When an antipolar o-HfO2 (001) film (Pbca, freestanding, 6 cation layers thick) (indexed on a 10.0 × 5.2 × 5.0 Å cell, in-plane lattice relaxed, with areas as cut, bare) is calculated with one-shot HSE06 on r²SCAN+rVV10 orbitals and geometries (remark: not checked against measurements), the E_surf (mean of both faces) is 1.75 J/m², the energy with respect to the bulk monoclinic (P21/c) phase is 530.3 meV per cation and the total energy of the corresponding bulk phase relative to the bulk m-phase (P21/c) is 56.9 meV per cation.
We ran PBEsol on r²SCAN+rVV10 geometries on a free-standing (011) slab of monoclinic (P21/c) ZrO2 with 8 cation layers (2×1 cell, bare) (remark: not checked against measurements) and found that its E_surf (mean of both faces) is 1.49 J/m², its energy with respect to the bulk monoclinic (P21/c) phase is 441.0 meV per cation and its vacuum-level difference ΔE_vac between the two sides (absolute value) is 0.00 eV.